Calculated properties

## SiH3 adsorbed on Ru/Si-terminated CsCl-type RuSi(110) precovered with 12.3 F per nm², 0.97 nm² cell
rev-vdW-DF2 results
remark: the surface itself rearranges; the layer rearranges into a lower form than its reference; may include a further rebuilding of the surface
minimum adsorbate–surface Si–Ru distance: 2.40 Å
shortest Si-Si bond length at the adsorbate/surface interface: 2.83 Å
minimum adsorbate–surface H–Ru distance: 1.66 Å
d_max(Si-H) within the adsorbate: 1.83 Å